DFT results

Compound	Space group	Method	Volume per atom [Å3/atom]
ZrFeF6	#2	r²SCAN+U	16